Task: estimate the r2SCAN ΔSCF on r2SCAN+rVV10 geometries result for an N atom (in C12H29N3Ta; bonded to C and Ta; accepting an H bond from O) of the adsorbed product of the step O-H* + Ta(NtBu)(NEt2)3 → O-Ta(NtBu)(NEt2)2* + HNEt2 on La2O3(0001) (hexagonal, hydroxylated, 10.0 OH/nm²) (coverage 0.83 × 10¹⁴ cm⁻²) (remark: not checked against measurements; one of several forms of this termination; the surface is metastable, as it has a lower form; the product may have lower forms).
Answer: initial-state part of the N 1s shift (relative to N bonded to C and Ta in gaseous Ta(NtBu)(NEt2)3) -0.98 eV